{"compound": "cubic MoCoIrGe", "space_group": "F4̄3m, No. 216", "method": "r2SCAN", "volume per atom [Å3/atom]": 13.3}
{"compound": "tetragonal La₂Li₃AlGe₄", "space_group": "P4̄m2, No. 115", "method": "PBEsol", "near-Fermi-level density of states (DOS, window half-width ≈ 0.2 eV) [states/eV per atom]": 0.117}
{"compound": "rhombohedral Ba₂AuO₂Br", "space_group": "R3̄m, No. 166", "method": "vdW-DF", "effective mass of electrons [m₀]": 0.74}
{"compound": "trigonal HfVSnS₆", "space_group": "P3m1, No. 156", "system": "collinear AFM, moments changing sign from one (101̄0) plane to the next", "method": "mTASK", "near-Fermi-level density of states (DOS, window half-width ≈ 0.4 eV) [states/eV per atom]": 0.259, "highest spin magnetic moment among all atomic sites [μB]": 1.465}
{"compound": "rhombohedral YAgO₂", "space_group": "R3̄m, No. 166", "method": "B3PW91", "volume per atom [Å3/atom]": 16.6}
{"compound": "Ru3Mo3Ni2", "space_group": "P4mm", "system": "on the lattice of W3Mo3Ni2", "method": "MACE-MPA-0 (machine-learned potential)", "elastic stiffness c44 [GPa]": 95.43, "Poisson's ratio from the Hill-averaged bulk and shear moduli": 0.309, "v_L (polycrystal) [km s⁻¹]": 5.514, "speed of sound (shear waves, polycrystal) [km s⁻¹]": 2.897, "Debye temperature from elastic wave velocities [K]": 395.0}
{"compound": "Cu3Au-type VPt₃", "system": "under an applied pressure of 3 GPa", "method": "v2-sregTM", "near-Fermi-level density of states (DOS, window half-width ≈ 0.2 eV) [states/eV per atom]": 0.947, "near-E_F spin polarization [%]": 67.74, "highest spin magnetic moment among all atomic sites [μB]": 1.431, "lab value": "VPt3 (phase not stated) at ambient pressure: ordered moment 1 μB (for V, 1.7 K, atomically ordered)"}
{"compound": "rhombohedral SrGeF", "space_group": "R3̄m, No. 166", "system": "under +2.25% shear between [11̄00] and [112̄0]", "method": "PBEsol", "effective mass of electrons [m₀]": 0.08}
{"compound": "orthorhombic MgSnO₂", "space_group": "Pmmn, No. 59", "method": "r2SCAN", "directionally averaged hole effective mass (harmonic mean) [m₀]": 0.757}
{"compound": "hexagonal LaCu₃Al₂", "space_group": "P6/mmm, No. 191", "method": "HSE06", "bulk modulus B_0 [GPa]": 88}
{"compound": "cubic lanthanum stannate (La₂Sn₂O₇)", "space_group": "Fd3̄m, No. 227", "method": "revTPSS", "volume per atom [Å3/atom]": 14.1}
{"compound": "tetragonal IrCo₈", "space_group": "I4/mmm, No. 139", "method": "SevenNet-0 (machine-learned potential)", "G_Hill [GPa]": 60.00, "Young's modulus (Voigt–Reuss–Hill average) [GPa]": 163.8, "elastic stiffness c11 [GPa]": 305.1, "elastic stiffness c12 [GPa]": 132.6, "elastic stiffness c13 [GPa]": 176.9, "elastic stiffness c33 [GPa]": 238.2}
{"compound": "PbGe3Te4", "space_group": "R3m", "system": "at 2 GPa", "method": "QSGW", "calculated E_g [eV]": 0.83}
{"compound": "hexagonal palladium monogermanide (PdGe)", "space_group": "P6₃/mmc, No. 194", "method": "PBEsol", "near-Fermi-level density of states (DOS, window half-width ≈ 0.2 eV) [states/eV per atom]": 0.532, "average electron speed at the Fermi level [10⁵ m/s]": 6.612, "G_Hill [GPa]": 26.30, "Young's modulus (Voigt–Reuss–Hill average) [GPa]": 74.32, "ΔE (vs. Pnma phase) [meV/atom]": 114.6, "Poisson's ratio from the Hill-averaged bulk and shear moduli": 0.413}
{"compound": "ZrMnPt2", "space_group": "Pmmm", "method": "PBEsol", "remark": "not the ground state", "near-Fermi-level density of states (DOS, window half-width ≈ 0.4 eV) [states/eV per atom]": 0.850, "highest spin magnetic moment among all atomic sites [μB]": 2.687}
{"compound": "BeHg4Te5", "space_group": "I-4", "system": "+1.6% biaxial strain in the (001) plane", "method": "HSE06", "calculated smallest valence-to-conduction band gap at the same k-point [eV]": 0.537}